DFT results

Calculations on P at the fcc Rh Σ7 (321)[-111] symmetric tilt GB (solute in its most stable interstitial site, area per solute 0.81 nm²) with r2SCAN meta-GGA (remark: this method missed its lab check) yield a solute segregation energy, referenced to a substitutional site in bulk Rh (negative values favour segregation) of -1.68 eV.